Within transition-state theory on optB88-vdW//r²SCAN+rVV10, the reaction Ru(EtCp)2 → C14H17Ru* + H* (by C-H scission; Ru(EtCp)2 = bis(ethylcyclopentadienyl)ruthenium) at a full inhibitor layer of butanethiol (bound by BuSH → C4H9S* + ½ H2; 5.9 per nm²) on clean Mo(110) (1.54 nm² cell, gas at 10 Pa) (remark: not checked against measurements; from a constrained structure, not a true saddle; the final products' energy is unknown; the inhibitors move aside, over an unknown barrier; with estimated vibrations) is found to have a log10(net TOF / s⁻¹) at 150 °C, without competing reactions of -49.0, a log10(net TOF / s⁻¹) at 250 °C, without competing reactions of -39.9 and a log10(net TOF / s⁻¹) at 350 °C, without competing reactions of -33.7.
The reaction benzaldehyde → C7H6O(CH3)* (in which the surface's Si-C bond parts, with what it took from the surface in brackets) on methylated amorphous SiO2 (a model of SiOCH), with 2.8 Si-CH3 and 1.4 OH per nm² (1.45 nm² cell, gas at 10 Pa) was studied in transition-state theory on optB88-vdW//r²SCAN+rVV10 (remark: r2SCAN+rVV10 missed its lab check on sticking probabilities; a lower, reacted state exists; one patch of a glass that a learned potential made; the slab may have a lower form; with estimated vibrations), where its log10(net TOF / s⁻¹) at 150 °C, without competing reactions equals -26.5, its log10(net TOF / s⁻¹) at 250 °C, without competing reactions equals -21.7, its log10(net TOF / s⁻¹) at 350 °C, without competing reactions equals -18.4 and its log10(net TOF / s⁻¹) at 450 °C, without competing reactions equals -16.0.